Cu (No. 225), interstitial H paired with Ti substituting for Cu, 108-site supercell by RPBE on rescaled r2SCAN geometries (remark: not checked against measurements; only an order of magnitude, with no vibrational entropy) => log10 of the equilibrium association constant K = [XY]/([X][Y]) in dilute solution at 100 °C (pair and free-solute concentrations per host atom) 2.7, log10 of the equilibrium association constant K = [XY]/([X][Y]) in dilute solution at 400 °C (pair and free-solute concentrations per host atom) 2.1